{"compound": "rhombohedral YOF", "system": "Ga-on-Y substitution (Ga_Y)", "method": "DD-RSH-CAM", "remark": "this charge state isn't settled", "r_min(Ga–O), charge state q = +3 [angstrom]": 1.83, "Ga dopant offset from the lattice site at q = +3 [angstrom]": 0.74, "r_min(Ga–O), charge state q = +2 [angstrom]": 1.85, "Ga dopant offset from the lattice site at q = +2 [angstrom]": 0.55, "r_min(Ga–O), charge state q = 0 [angstrom]": 1.86, "Ga dopant offset from the lattice site at q = 0 [angstrom]": 0.63}